Computed values

Cu2GeSeTe2 (Imm2) was studied in r2SCAN+rVV10, where its bulk modulus equals 62 GPa. GaGeHSr (P3m1) was studied in r2SCAN+rVV10, where its bulk modulus equals 55 GPa. S3SbSc (P21/m) was studied in r2SCAN+rVV10, where its bulk modulus equals 29 GPa. Within DFT (r2SCAN), Ge3Sn (P-4m2) is found to have a bulk modulus of 61 GPa.